Computed values

According to SevenNet-l3i5 (machine-learned potential), Hf2VAl (P4/mmm) has a C44 of 42.69 GPa, a Poisson's ratio (Voigt–Reuss–Hill average) of 0.375, a longitudinal acoustic velocity (polycrystalline average) of 4.229 km s⁻¹, a transverse wave speed c_T in a polycrystalline solid of 1.891 km s⁻¹ and a Debye temperature from elastic constants of 242.0 K.

At the HSE06 level, corundum-type indium oxide shows a unit cell dimension a of 5.500 Å, a cell parameter along the c axis of 14.59 Å, a ρ_calc of 7.240 g/cm3, an average nearest-neighbor distance of 2.128 Å, a minimum first-shell distance around O of 2.128 Å and a longest O bond length in the first coordination shell of 2.257 Å. In experiments on it, a = 5.49, c = 14.52 Å (corundum type) and the density is 7.311 g/cm³ (hexagonal).

At the r2SCAN level, Na2MgCdF6 (R3) shows an electron effective mass of 0.72 m0.

According to MACE-MPA-0 (machine-learned potential), Zr6IrCo (I4/mmm) has an incompressibility of 121 GPa.

According to PBEsol, SrIrIn2 (Cmcm) has a mean density of states in a window of roughly ±0.2 eV centred on E_F of 0.478 states/eV per atom.

At the HSE06 level, Zr3TaIn2C2 (P3m1) shows an average volume per atom of 17 Å^3/atom.

According to PBEsol, YGaSe3 (Pnma) has an electron effective mass of 0.48 m0.

According to PBEsol, AgCuO (P21/m) has an average volume per atom of 15 Å^3/atom.

According to MACE-MPA-0 (machine-learned potential), Fe2PtNi3 (R-3m) has a ΔE_f of -0.1 eV/atom.

According to PET-MAD-S 1.6 (machine-learned potential), Ge4SPoTe2 (Fmm2) (+2.4% biaxial strain in the (001) plane, other dimensions held) has a total energy per atom referenced to zero strain of 8.359 meV per atom and an average of the two in-plane principal stresses (tension taken as positive) of 1.903 GPa.

At the LAK level, Cs3AuGe4 (Pmmn) shows an electron effective mass of 0.75 m0.

At the r2SCAN level, In2Al3P5 (R3m) shows a ρ_calc of 3.441 g/cm3, an average nearest-neighbor distance of 2.398 Å, a unit cell dimension a of 3.987 Å, a cell parameter along the c axis of 48.95 Å and an average nearest-neighbor distance at the 4-coordinate In site of 2.511 Å.

At the PBEsol+SOC level, Cs2TaI6 (P-3m1) shows a computed VBM–CBM gap of 0.0 eV.

According to PBEsol, ordered SrCaMg0.5Cd0.5P2 (Cm) (+2% uniaxial strain along [100]) has a m_h* (harmonic average over directions) of 0.365 m0, a total energy per atom referenced to zero strain of 1.954 meV per atom and a stress along the uniaxial loading direction (positive for tension) of 1.336 GPa.

At the PET-MAD-S 1.6 (machine-learned potential) level, Si6CSn4Ge (P1) (-0.5% biaxial strain in the (010) plane) shows a total energy per atom referenced to zero strain of 0.588 meV per atom and an average of the two in-plane principal stresses (tension taken as positive) of -0.806 GPa.

According to mBEEF, FePdNi (I4mm) has an average volume per atom of 12 Å^3/atom.